Hg$_3$ZnTe$_4$ in I$\bar{4}$2m by HSE → calculated band gap 0.4 eV
Mg$_2$Ga$_2$SeS$_4$ in P$\bar{3}$m1 by evGW0 → calculated band gap 2.2 eV
BiCu$_8$Ga$_7$O$_{16}$ in P1 by HSE → calculated band gap 2.0 eV
K$_2$Hg$_3$Ge$_2$Se$_8$ in Aea2 by DD-r²SCANH with spin-orbit coupling → calculated band gap 2.0 eV
YPdIn in P$\bar{6}$2m by r²SCAN → calculated band gap 0.0 eV
Zr$_7$Ti(P$_2$O$_7$)$_8$ in P$\bar{1}$ by PBE0 → calculated band gap 5.7 eV
Tl2Ca3O6 in Pbam by HSE → calculated band gap 1.8 eV
LaAg(IO3)4 in Cc by HSE → calculated band gap 4.0 eV
Cd$_2$ZnSe$_2$S in Cmc2$_1$ by HSEsol → calculated band gap 1.9 eV
Lu$_{12}$Y$_{11}$AgO$_{24}$(O$_2$)$_{12}$ in Cm by r²SCAN → calculated band gap 0.7 eV
caesium hexafluorosilicate (Cs$_2$SiF$_6$) in Fm$\bar{3}$m by G0W0 with spin-orbit coupling → calculated band gap 12.2 eV
Ra$_3$MoN$_4$ in Pbca by r²SCAN → calculated band gap 1.9 eV
YCuGa$_2$ in Cmmm by HSE → calculated band gap 0.0 eV
CdSnSbP in Cc by HSE → calculated band gap 0.6 eV
Bi$_5$CoFe$_4$O$_{15}$ in P1 by r²SCAN → calculated band gap 1.7 eV
MgCdSeS in P3m1 by HSE → calculated band gap 2.7 eV
CoMo$_{17}$N$_{36}$ in R3m by r²SCAN → calculated band gap 0.0 eV
D019 MoIr$_3$ by r²SCAN → calculated band gap 0.0 eV
Ba12La7TmTi8Nb8O60 in P3m1 by r²SCAN (remark: 4f levels left out) → calculated band gap 3.0 eV
CaNiGa6 in P4/mmm by r²SCAN → calculated band gap 0.0 eV
α-lanthanum(III) sulfide by HSE06+D3 → calculated band gap 1.6 eV [measured: La2S3 (phase not stated): band gap = 2.77 eV]
Rb$_2$AgNbTe$_4$ in Fddd by HSE06 with spin-orbit coupling → calculated band gap 1.7 eV
Mg$_2$CdZn$_2$Te$_5$ in C2 by HSE → calculated band gap 2.5 eV
La12Ag3InGe4S28 in P3, no spin by r²SCANh → calculated band gap 1.0 eV